Calculations on the reaction HfCl<sub>4</sub>(g) + Si<sub>2</sub>Cl<sub>6</sub>(g) → Hf(SiCl<sub>3</sub>)Cl<sub>3</sub>(g) + SiCl<sub>4</sub>(g) with ωB97X-D3(BJ) yield a Hf-Cl distance (reacting bond in the first reactant) of 2.31 Å, a Hf-Cl Mayer bond order (reacting bond in the first reactant) of 1.17, a Hirshfeld charge on the Hf in the first reactant of 0.66 e, a Si-Si distance (reacting bond in the second reactant) of 2.31 Å, a Si-Si Mayer bond order (reacting bond in the second reactant) of 0.90 and a Hirshfeld charge on the Si at the reaction site in the second reactant of 0.24 e.

Calculations on the gas-phase proton-transfer reaction HfCl<sub>4</sub> + HBr → HfBrCl<sub>3</sub> + HCl with ωB97X-D3(BJ) yield a Hf-Cl distance (reacting bond in the first reactant) of 2.31 Å, a Hf-Cl Mayer bond order (reacting bond in the first reactant) of 1.17, a Hirshfeld charge on the Hf in the first reactant of 0.66 e, a H-Br distance (reacting bond in the second reactant) of 1.42 Å and a H-Br Mayer bond order (reacting bond in the second reactant) of 0.99.

Calculations on the TS for gas-phase protolytic ligand exchange between HfCl<sub>4</sub> and (CH<sub>3</sub>)<sub>3</sub>CNH<sub>2</sub> forming Hf((CH<sub>3</sub>)<sub>3</sub>CNH)Cl<sub>3</sub> with release of HCl (singlet reaction channel) with ωB97X-D3(BJ) yield a Hf-Cl distance (breaking bond) of 3.42 Å, a Hf-Cl Mayer bond order (breaking bond) of 0.16, a H-N distance (breaking bond) of 1.94 Å, a H-N Mayer bond order (breaking bond) of 0.06, a Hf-N distance (forming bond) of 2.03 Å and a Hf-N Mayer bond order (forming bond) of 1.05.

With ωB97X-D3(BJ), we obtain for the gas-phase protolysis Hf(N(CH3)2)3Cp + HCl → Hf(N(CH3)2)2CpCl + HN(CH3)2 a Hf-Cl distance (new bond in the first product) of 2.41 Å, a Hf-Cl Mayer bond order (new bond in the first product) of 1.01, a Hirshfeld charge on the Hf in the first product of 0.58 e, a H-N distance (new bond in the second product) of 1.01 Å and a H-N Mayer bond order (new bond in the second product) of 0.98.

With ωB97X-D3(BJ), we obtain for an intermediate in the gas-phase ligand-exchange reaction Hf(CH<sub>3</sub>)Cl<sub>3</sub> + Al(CH<sub>3</sub>)<sub>3</sub> → Hf(CH<sub>3</sub>)<sub>2</sub>Cl<sub>2</sub> + Al(CH<sub>3</sub>)<sub>2</sub>Cl (spin multiplicity 1, containing both the breaking and the forming bonds) a Hf-Cl distance (bond that the reaction breaks) of 2.61 Å, a Hf-Cl Mayer bond order (bond that the reaction breaks) of 0.50, a Al-C distance (bond that the reaction breaks) of 2.01 Å, a Al-C Mayer bond order (bond that the reaction breaks) of 0.80, a Hf-C distance (bond that the reaction forms) of 2.61 Å and a Hf-C Mayer bond order (bond that the reaction forms) of 0.35.